Computed values

Q: What does r²SCAN+rVV10 give for (3-aminopropyl)triethoxysilane adsorbed on hydroxylated monoclinic ZrO2(-111), with 4.5 bridging OH per nm² (coverage 0.75 per nm², intact) (remark: a bond of the surface opens)?
A: The shortest N_ads–Zr_surf bond distance is 2.38 Å, the shortest O-H···O hydrogen bond length, from surface H to acceptor O is 1.79 Å, the largest change in N-H bond length on adsorption is 0.022 Å and the largest change in C-O bond length on adsorption is 0.013 Å.